| Crystal | Case | Functional | Remark | Shortest distance from the molecule's H to the surface's Ta [Å] | Total Bader charge of the adsorbed molecule [e] |
|---|---|---|---|---|---|
| amorphous Ta2O5 with 4.7 OH/nm² | bis(2,4-dimethylpentadienyl)ruthenium adsorbed, 1.27 nm² supercell | r2SCAN+rVV10 | one patch of a glass that a learned potential made; the slab has a lower form | 2.53 | 0.10 |